First-principles data

Calculations on intact adsorbed HfCl4 on α-cristobalite SiO2(101) at a surface fluorine coverage of 4.9 nm⁻² (adsorbed at a surface density of 0.61 × 10¹⁴ per cm²) with r²SCAN on r²SCAN+rVV10 geometries yield a ΔVL on adsorption with respect to the adsorbate-free substrate of 0.25 eV.